| compound | system | functional | remark | ¹⁴N isotropic hyperfine coupling constant [MHz] | ¹⁴N anisotropic hyperfine constant b (A∥ = a + 2b) [MHz] |
|---|---|---|---|---|---|
| wurtzite aluminum nitride | point defect Se$_\text{N}$, charge 0, spin 1/2, about Cs symmetry, nucleus: N with 4 Al at 1.85 to 1.90 Å, 3.25 Å from the atom with the most spin | r2SCAN on HSE06 geometries | in a test radical the isotropic part was over 25% off the all-electron value | 33.9 | 2.18 |